{"compound": "gaseous V(NMe2)4⁺", "system": "singlet, cation of: tetrakis(dimethylamido)vanadium", "method": "ωB97X-D3(BJ)", "V-N distance (center to ligand) [Å]": 1.793, "smallest N-V-N angle [degrees]": 108, "largest N-V-N angle [degrees]": 111}
{"compound": "splitting of SiH₃SiH₂* into SiH₃* and SiH₂* on the Mo₅Si₃(110) surface with silicon as the outermost layer", "method": "optB88-vdW//rev-vdW-DF2", "remark": "not checked against measurements", "reaction energy (each species adsorbed separately) [eV]": -0.61}
{"compound": "gaseous TiHF⁺", "system": "doublet, cation of: fluorohydridotitanium", "method": "ωB97X-D3(BJ)", "Ti-H distance [Å]": 1.656, "Ti-F distance [Å]": 1.701, "F-Ti-H angle [degrees]": 113}
{"compound": "protonolysis reaction WCl₅ + HN(CH₃)₂ → W(N(CH₃)₂)Cl₄ + HCl in the gas phase", "method": "PBE0-D3(BJ)//ωB97X-D3(BJ)", "remark": "the same calculation in ωB97M-V missed its lab check on transition metals' reaction enthalpies; strong spin-orbit coupling is left out", "reaction enthalpy at 298 K [kJ/mol]": -28.2}